First-principles data

formula & case & theory & remark & result \\
\hline
reaction AlCpI* → Al(Cp)* + I* on Al/Cu-terminated η2-CuAl(001) (axes b < c < a) & - & RPBE//rev-vdW-DF2 & an adsorbate has partly split & activation energy from the adsorbed reactant 0.67 eV \\
reaction MoH2Cp2* → MoH2(cyclo[CCHCHCHCH])(Cp)* + H* on Mo(321) & - & rev-vdW-DF2 & this method missed its lab check; an adsorbate's ring lies on the surface, and has nearly left its metal; it probably has a faster way to split & activation energy from the adsorbed reactant 0.39 eV \\
Cp ligand loss from Al(N(CH$_3$)$_2$)2(Cp)* to give Al(N(CH$_3$)$_2$)2* and adsorbed Cp on the Al/Ru-terminated (110) surface of RuAl & - & rev-vdW-DF2 & this method missed its lab check; an adsorbate's ring lies on the surface, and has nearly left its metal & activation energy from the adsorbed reactant 0.77 eV \\
reaction Rh(acac)(cod)* → Rh(acac)* + cod* on Rh(211) precovered with 5.6 CH3 per nm² & 1.78 nm² cell, acac: acetylacetonate, cod: 1,5-cyclooctadiene & r2SCAN+rVV10//rev-vdW-DF2 & the same calculation in rev-vdW-DF2 missed its lab check on clean surfaces' barriers; the layer rearranges into a higher form than its reference, and a lower one may exist; a lower path may have been missed; DFT didn't follow the whole path; the slab's lower magnetic state isn't used & activation energy from the adsorbed reactant 3.01 eV; transition-state level on the energy profile, with the gas-phase reactant as zero 1.39 eV \\
RuCl2(CO)3* dissociation to RuCl(CO)3* + Cl* on CH3/Ru(0001) with 3.9 CH3 species/nm² & 1.02 nm² cell & rev-vdW-DF2 & this method missed its lab check on clean surfaces' barriers; it may split as it lands & activation energy from the adsorbed reactant 0.08 eV \\
the reaction Hf(CH3O)(MeCp)2N* → Hf(MeCp)2N* + CH3O* on Hf/N-terminated HfN(100) & - & optB88-vdW//rev-vdW-DF2 & the same calculation in rev-vdW-DF2 missed its lab check & activation energy from the adsorbed reactant 1.24 eV \\
the reaction CH3OH* → CH3O* + H* on Ir(211) precovered with 1.6 (MeCp) per nm² & 1.82 nm² cell & optB88-vdW//rev-vdW-DF2 & the same calculation in rev-vdW-DF2 missed its lab check on clean surfaces' barriers & activation energy from the adsorbed reactant 0.46 eV; reverse barrier height, E$_b$,rev, from products at infinite separation on the surface 1.19 eV \\
reaction cod* → cyclo[CCH2CH2CHCHCH2CH2CH]* + H* on Al/Cu-terminated θ-CuAl2(101) & cod: 1,5-cyclooctadiene & r2SCAN+rVV10//rev-vdW-DF2 & the same calculation in rev-vdW-DF2 missed its lab check & activation energy from the adsorbed reactant 0.90 eV; transition-state level on the energy profile, with the gas-phase reactant as zero 0.20 eV \\
splitting of Al(C$_2$H$_5$)$_2$Cl* into Al(C$_2$H$_5$)Cl* and C$_2$H$_5$* on the Ni$_2$Al$_3$(10$\bar{1}$1) surface with aluminum as the outermost layer & - & RPBE//rev-vdW-DF2 & - & activation energy from the adsorbed reactant 0.24 eV; transition-state level on the energy profile, with the gas-phase reactant as zero -0.65 eV \\
the reaction Co(CO)4* → Co(CO)3* + CO* on Si-terminated CoSi2(111) precovered with 8.1 H per nm² & 1.12 nm² cell & r2SCAN+rVV10//rev-vdW-DF2 & the same calculation in rev-vdW-DF2 missed its lab check on clean surfaces' barriers; the layer has a lower arrangement that the search missed & activation energy from the adsorbed reactant 0.69 eV; transition-state level on the energy profile, with the gas-phase reactant as zero -1.38 eV \\
SiH$_3$CH$_3$* → SiH$_2$CH$_3$* + H* on F-precovered, Si-terminated TaSi$_2$(10$\bar{1}$2) (15.7 F/nm²) & 1.53 nm² surface supercell & r2SCAN+rVV10//rev-vdW-DF2 & the same calculation in rev-vdW-DF2 missed its lab check on clean surfaces' barriers; the surface itself rearranges; the layer rearranges into a lower form than its reference; the layer has a lower arrangement that the search missed; counts from the reactant's rearranged layer; the search may have missed a lower arrangement of the layer; may include a further rebuilding of the surface & activation energy from the adsorbed reactant 0.46 eV \\
the reaction NiCl2* → NiCl* + Cl* on Ni/Si-terminated NiSi(111) precovered with 5.2 CH3 per nm² & 1.16 nm² cell & rev-vdW-DF2 & this method missed its lab check on clean surfaces' barriers; the layer rearranges into a higher form than its reference, and a lower one may exist; it may split as it lands; the barrier may be too high, as the path starts above the reactants' lowest state & activation energy from the adsorbed reactant 0.65 eV \\
the reaction CH2NN* → CH2* + N2* on Pt(111) & - & rev-vdW-DF2 & this method missed its lab check & activation energy from the adsorbed reactant 0.44 eV \\